## Sn2Ge3Si3 in P3m1, Al substituting for Si (site 3 of 3), 8.33% Al
PBE results
density of states within about 0.4 eV of the Fermi level: 0.102 states/eV per atom

## GeZrO4 in Cmmm, (100) face, d_slab = 13.2 Å
PBE results
mean distance to the nearest neighbour: 1.928 Å
distance between the film's outermost nuclei: 12.76 Å
shortest distance between two atoms: 1.811 Å